Si–C bond oxidation by H₂O₂ in aqueous solution for the Si(OH)F₂-CH₃ cluster model of low-k organosilicate glass (microsolvated by 3 additional H2O, c(etchant) = 1 mol/L, oxidation in multiple steps) was studied in ωB97M-V/C-PCM//B3LYP-D4 (remark: this method missed its lab check; probably too high, as this functional overestimates saddles with a long O-O bond), where its G(TS2) − G(separated reactants), C–O forming, Si–C breaking, O–O breaking, H transfer, 25 °C equals 147.0 kJ mol⁻¹.
the aqueous cleavage of the Si-Ge bond of Si(OH)2-Ge on an edge of a ten-atom cage cut from silicon and capped with H, as on a (100) face, with Si elsewhere (a cluster model of SiGe) by HF (microsolvated by 3 extra waters, 1 mol/L etchant, associative route) was studied in LC-ωPBE-D3(BJ)/SMD//B3LYP-D4 (remark: this method missed its lab check; in ωB97M-V/SMD it lies below a neighboring minimum, so is no barrier from that side), where its ΔG of TS2 vs. separated reactants (Si–Ge cleavage, 25 °C) equals 56.2 kJ mol⁻¹.
the aqueous cleavage of the Si-O bond of Si(OH)3-OB(OH)3⁻ (a cluster model of borosilicate glass) by water (helped by NH3) (3 further explicit waters, etchant at 1 mol/L, associative path) was studied in r²SCAN-D4/SMD//B3LYP-D4 (remark: this method missed its lab check; in ωB97M-V/SMD it lies below a neighboring minimum, so is no barrier from that side), where its relative Gibbs energy of TS2 (hydrogen transfer, 25 °C, separated reactants as zero) equals 40.6 kJ mol⁻¹.
Within ωB97M-V/SMD//B3LYP-D4, the aqueous cleavage of the Si-O bond of Si(OSiH3)2(NH2)-OSiH3 (a cluster model of silicon oxynitride) by H3PO4 (3 further explicit waters, etchant at 1 mol/L, associative path) (remark: this method missed its lab check; no saddle was found, so a constrained structure stands in for it) is found to have a ΔG‡ of the second TS (Si–O scission with H transfer, 25 °C) measured from the separated reactants of 31.8 kJ mol⁻¹.
the aqueous cleavage of the Al-O bond of Al(OH)2(H2O)-OSi(OH)3 (a cluster model of a silicate of Al) by acetic acid (3 additional explicit waters, etchant concentration 1 mol/L, via initial coordination of the entering group to the metal) was studied in LC-ωPBE-D3(BJ)/SMD//B3LYP-D4 (remark: this method missed its lab check; in ωB97M-V/SMD it lies below a neighboring minimum, so is no barrier from that side; includes the metal's uptake of water; the metal may hold too few waters; forms with a further bridge, which can be much lower, were left out), where its relative Gibbs energy of TS2 (hydrogen transfer, 25 °C, separated reactants as zero) equals -7.3 kJ mol⁻¹.
Si–Si bond cleavage in the silicon cluster model SiH₃-SiH₃ by HF₂⁻ in aqueous solution (microsolvated by 2 extra waters, 1 mol/L etchant, associative route) was studied in DLPNO-CCSD(T)/CBS//B3LYP-D4 plus ωB97M-V/SMD solvation (remark: this method missed its lab check; no saddle was found, so a constrained structure stands in for it), where its G(TS2) − G(separated reactants) for the Si–Si bond-breaking step at 25 °C equals 95.3 kJ mol⁻¹.
Within ωB97M-V/C-PCM//B3LYP-D4, the tin silicate model compound Si(OH)₃-OSn(OH)₃ undergoing Si–O cleavage by H₃PO₄ in aqueous medium (microsolvated by 3 extra waters, 1 mol/L etchant, associative route) (remark: this method missed its lab check; in ωB97M-V/SMD it lies below a neighboring minimum, so is no barrier from that side; includes the metal's uptake of water; the metal may hold too few waters; forms with a further bridge, which can be much lower, were left out) is found to have a relative Gibbs energy of TS2 (hydrogen transfer, 25 °C, separated reactants as zero) of -29.6 kJ mol⁻¹ and a G_rel of the 4th TS (H transfer, 25 °C, zero at separated reactants) of 0.6 kJ mol⁻¹.
Within ωB97M-V/C-PCM//B3LYP-D4, HF₂⁻-mediated Si–O bond scission in the SiO₂ model cluster Si(OH)₂F-OSiH₃ in water (microsolvated by 2 extra waters, 1 mol/L etchant, associative route) (remark: this method missed its lab check; in ωB97M-V/SMD it lies below a neighboring minimum, so is no barrier from that side; the vibrations don't confirm a saddle) is found to have a relative Gibbs energy of TS2 (hydrogen transfer, 25 °C, separated reactants as zero) of 23.2 kJ mol⁻¹.